Simulation summary

Crystal, Symmetry, Case, Method, Remark, Result
cubic strontium titanium trioxide, -, substitutional Mg on the Sr site, HSE06, -, lowest stable charge 0.00 e
gas-phase dissociative ionization e⁻ + TMCTS → C4H15O4Si4⁺ (SMILES C[Si]1O[SiH](C)O[SiH](C)O[SiH](C)O1) + H + 2 e⁻, -, "parent molecule: 2,4,6,8-tetramethylcyclotetrasiloxane", B2GP-PLYP-D3(BJ)//ωB97X-D3(BJ), not checked against measurements, thermochemical threshold energy at 0 K 9.67 eV
aqueous equilibrium [NbO(OH)4(H2O)]⁻ ⇌ [NbO2(OH)3]²⁻ + H2O + H⁺, -, -, ωB97M-V/SMD//B3LYP-D4 with 12 explicit outer waters plus a DLPNO-CCSD(T) correction found without them, the same calculation in ωB97M-V/SMD missed its lab check; the method's mean absolute error on like measurements is 1.9 log units, pKa at 25 °C 10.0
cubic boron monoarsenide, "F-43m, no. 216", substitutional Cu on the B site, r²SCAN, this charge state isn't settled, Bader charge of the Cu atom (defect charge +1) 0.12 e
t-HfO2:Sr (P42/nmc) with 3.12% Sr on the cation sublattice and 1.56% charge-compensating V_O on the O sublattice, -, "clamped to the polar phase's (111) plane at -3% biaxial strain, in its own lowest orientation, one quasi-random Hf31SrO63 cell", LDA, "the same calculation in r2SCAN+rVV10 missed its lab check; the tetragonal cell is distorted, and is tetragonal only on average", "mean static permittivity (at fixed strain) 22.8; static permittivity normal to the film (at fixed strain, with its fourfold axis at about 55° to the film's normal) 20.0; lowest principal static permittivity (at fixed strain) 17.9; middle principal static permittivity (at fixed strain) 21.6; highest principal static permittivity (at fixed strain) 28.8"
amorphous Si3N4 surface with 4.3 NH2 nm⁻² and 4.3 NH nm⁻², -, "reaction [C4H7O2]* + MoCl5 → Cl* + [C4H7O2]MoCl4 at a full inhibitor layer of butanoic acid (bound by nPrCOOH + NH2* → C4H7O2* + NH3; 4.3 per nm²), less one molecule per cell,, 1.16 nm² cell", r2SCAN+rVV10, an unconfirmed saddle; one patch of a glass that a learned potential made; the slab has a lower form, reacting Mo-O distance at the transition state 2.38 Å; reacting Cl-Si distance at the transition state 2.76 Å; reacting Mo-Cl distance at the transition state 2.54 Å; reacting O-Si distance at the transition state 1.99 Å
dissociative attachment process e + WCl5(NCO) → Cl + WCl4(NCO)⁻ in the gas phase, -, -, r2SCAN-D4//ωB97X-D3(BJ), not checked against measurements, thermochemical threshold energy at 0 K -0.52 eV
alpha-aluminum(III) oxide, "R-3c, no. 167", "interstitial Mg atom, charge +2, no free-carrier scattering, 1e20 defects/cm³, averaged over directions", r2SCAN + T-matrix and Boltzmann transport, this method missed its lab check on dopants that give free carriers; the defect's scattering is probably a little low, lattice thermal conductivity at 200 K 56.9 W/(m K); lattice thermal conductivity at 400 K 23.3 W/(m K); lattice thermal conductivity at 600 K 15.6 W/(m K)
bare Mo(110) versus α-cristobalite SiO2(101) with 4.9 Si-H per nm², -, "initial uptake of MoCl5 with no inhibitor, precursor at 10 Pa", transition-state theory on rev-vdW-DF2//r2SCAN+rVV10 (no better than guessing on published processes), "this method missed its lab check on sticking probabilities; first steps on ideal surfaces, not a film's selectivity; the limits are for a further step that takes 1 s or no time; this approach missed its lab check on selectivity; uptake on Mo(110) may be too high", lower limit of log10 of the uptake rate on Mo(110) over that on H-terminated cristobalite (250 °C) 10; lower limit of log10 of the uptake rate on Mo(110) over that on H-terminated cristobalite (400 °C) 8.8; lower limit of log10 of the uptake rate on Mo(110) over that on H-terminated cristobalite (550 °C) 8; upper limit of log10 of the uptake rate on Mo(110) over that on H-terminated cristobalite (250 °C) 14.5; upper limit of log10 of the uptake rate on Mo(110) over that on H-terminated cristobalite (400 °C) 12.3; upper limit of log10 of the uptake rate on Mo(110) over that on H-terminated cristobalite (550 °C) 10.9
α-AlF3(01-12) carrying one AlF3 adspecies, -, "reaction Al(C2H5)* + 2 F* → AlF2(C2H5)(g) at the added Al atom (originally bonded to 5 F), 1.92 nm² cell", r2SCAN+rVV10, not checked against measurements, desorption energy of the etch product 3.42 eV
Pd5HgP, "P4/mmm, no. 123", r2SCAN structure, HSE06, -, ballistic conductance per area (across the (001) plane) 0.527 ×10¹⁵ S/m²; ballistic conductance per area (across the (100) plane) 0.479 ×10¹⁵ S/m²; ballistic conductance per area (across the (110) plane) 0.520 ×10¹⁵ S/m²; ballistic conductance per area (across the (101) plane) 0.513 ×10¹⁵ S/m²; ballistic conductance per area (across the (111) plane) 0.524 ×10¹⁵ S/m²
Ru(0001)-(2×2) with 0.25 ML of O in hcp sites, -, "C atom (bonded to H and 2 C) of intact adsorbed acetylacetone (enol), coverage 0.99 per nm²", PBEsol ΔSCF on r2SCAN+rVV10 geometries, not checked against measurements, "core-level C 1s binding-energy shift (relative to C bonded to H and 2 C in gaseous Hacac, after adding the adsorbate-free surface's work function) -0.61 eV"
"an extra Al atom in hydrogenated amorphous silicon, with 10% H", -, Fermi level at mid-gap, HSE06 on r2SCAN geometries, "not checked against measurements; a learned potential made the glass; the cell was lower at charge 0, which isn't counted", most stable charge state 1 e
reaction CH3C* → CH2C* + H* on Si-terminated ZrSi2(021) (axes c < a < b), -, -, harmonic transition-state theory on RPBE//rev-vdW-DF2, -, "log10 of the forward rate constant in s⁻¹ (200 °C) 2.3; log10 of the forward rate constant in s⁻¹ (300 °C) 4.0; log10 of the forward rate constant in s⁻¹ (400 °C) 5.2; log10 of the backward rate constant in s⁻¹ (300 °C, per site at unit coverages) 7.3"
MoHCp2 adsorbed on Mo/N-terminated β-Mo2N(001), -, -, rev-vdW-DF2, -, shortest bond from adsorbate Mo to surface Mo 2.76 Å; shortest bond from adsorbate C to surface Mo 2.21 Å; shortest bond from adsorbate H to surface Mo 1.89 Å; longest C-C bond length within the adsorbate 1.51 Å; longest Mo-C bond length within the adsorbate 2.52 Å; longest Mo-H bond length within the adsorbate 2.07 Å
IGZO, "R3m, no. 160", "vacant O lattice site, ordered model, (3 Ga + 1 Zn)-coordinated O site, charge +2, no free-carrier scattering, 1e20 defects/cm³", PBEsol (partly with r2SCAN force constants) + T-matrix and Boltzmann transport, "the same calculation in r2SCAN missed its lab check on dopants that give free carriers; the defect's scattering is probably a little low; the change in the bonds probably reaches beyond the atoms calculated; the real, disordered material conducts heat much less well; a lower structure may have been missed; this charge state may not be the stable one", lattice thermal conductivity at 300 K (perpendicular to c) 19.8 W/(m K); lattice thermal conductivity at 300 K (along c) 16.4 W/(m K)
cubic diamond (carbon), -, "substitutional Pb impurity, with the pure elements as reservoirs", rev-vdW-DF2 with HSE06 band edges, not converged with the cell's size; not checked against measurements, formation energy with Fermi level in mid gap 17.18 eV; most stable charge with Fermi level in mid gap 0.00 e
reaction Mo(C6H6)* → Mo(cyclo[CCHCHCHCHCH])* + H* on Mo(110), -, -, harmonic transition-state theory on optB88-vdW//rev-vdW-DF2, the same calculation in rev-vdW-DF2 missed its lab check on barriers, "log10 of the forward rate constant in s⁻¹ (200 °C) 5.0; log10 of the forward rate constant in s⁻¹ (300 °C) 6.5; log10 of the forward rate constant in s⁻¹ (400 °C) 7.5; log10 of the backward rate constant in s⁻¹ (300 °C, per site at unit coverages) 2.4"
the reaction TiF2* → TiF* + F* on Si/Ti-terminated Ti5Si3(0001), -, -, harmonic transition-state theory on rev-vdW-DF2, this method missed its lab check on barriers; the program warned about an electronic state, "log10 of the forward rate constant in s⁻¹ (200 °C) 5.6; log10 of the forward rate constant in s⁻¹ (300 °C) 6.9; log10 of the forward rate constant in s⁻¹ (400 °C) 7.8; log10 of the backward rate constant in s⁻¹ (300 °C, per site at unit coverages) 4.3"
a-In-Zn-O (cation ratio In:Zn = 1:3), -, "In atom (with a share of the trapped electrons; neighbours O at 2.09, 2.22, 2.25 and 2.47 Å; nearest metal Zn at 2.91 Å; 3.88 Å from the defect) at an O vacancy holding one H (charge -1; as H on metal; the missing O was bonded to 1 In and 3 Zn; nearest metals Zn at 2.0 Å, Zn at 2.1 Å, Zn at 2.4 Å, In at 2.5 Å and Zn at 3.1 Å)", r²SCAN, "such values missed their lab check, which had only other elements; a learned potential made the glass; it may ionize in a larger cell; metals trap two of the electrons, and in HSE06 such forms are almost never as stable as charge +1; includes a lasting rearrangement of the glass", quadrupole coupling C_Q of ¹¹⁵In -250 MHz; field-gradient asymmetry η 0.76
gaseous As(SiH3)3⁺, -, "doublet, cation of: tris(silyl)arsine", ωB97X-D3(BJ), -, zero-point energy 2.085 eV
V_Ga at a (10-10) 180° domain wall in wurtzite GaN, -, "the zigzag inversion boundary IDB*, charge -3, one defect per 99 Å² of wall, wall moving held flat", LDA on r2SCAN+rVV10 geometries, not checked against measurements, barrier for the same area of wall without the defect 3.459 eV
gas-phase reaction of TiCl4 with (CH3)2NNH2 to form Ti(CH3N(CH3)NH)Cl3 by proton transfer and HCl elimination, -, -, CCSD(T)//ωB97X-D3(BJ), "the same calculation in ωB97M-V missed its lab check on activation energies; its basis overbinds saddles with such heavy atoms, so the barrier is probably too low", "activation enthalpy at 298 K (from separated reactants, singlet path) 8.6 kJ/mol"
bare Ag(111), -, "ordered monolayer of the thiol C12H10S (R-SH → RS* + ½ H2, R = biphenyl-4-yl), 3.47 molecules per nm², 1 per cell", rev-vdW-DF2, not checked against measurements; without the metal adatoms that real thiolates bind, "reaction energy per molecule (from the uncoated surface and the gas, negative if favourable) -1.40 eV; reaction energy per area (from the uncoated surface and the gas, negative if favourable) -4.9 eV/nm²"